HSE06 hybrid DFT predicts that VCa2F8 [No. 12] has a max abs(m) in V atomic spheres of 0.76 μB.